Task: estimate the hybrid DFT (HSE06) result for WOF3 (Cmcm).
Answer: theoretical band gap 0.00 eV

Task: estimate the DFT (r2SCAN) result for NbTaSnO6 (Cm) ((001) biaxial strain, ε = -0.5%).
Answer: theoretical band gap 2.43 eV